Computed values

We ran PBEsol on polar orthorhombic HfO₂ (space group 29) with cation-site Ca at 3.12% and compensating O vacancies on 1.56% of the O sublattice (film constrained in plane to the (111) net of the polar phase, biaxially strained by 0%, own lowest-energy orientation, alloy modeled by one Hf₃₁CaO₆₃ SQS) (remark: not checked against measurements) and found that its shortest lattice parameter of the pseudocubic cell is 5.024 Å, its intermediate pseudocubic lattice parameter is 5.061 Å and its length of the longest pseudocubic cell edge is 5.232 Å.